We ran DFT-PBEsol on SnGeSe4 (P1) (remark: doubtful: the cell and its end members may not have kept one structure) and found that its enthalpy of mixing ΔH_mix from the Fdd2 end members GeSe2 and SnSe2 is 3.601 meV/atom.
We ran DFT-PBEsol on Sn5GeSe12 (C2) and found that its enthalpy of mixing ΔH_mix from the Fdd2 end members GeSe2 and SnSe2 is 2.947 meV/atom and its mh* (harmonic average over directions) is 2.044 m₀.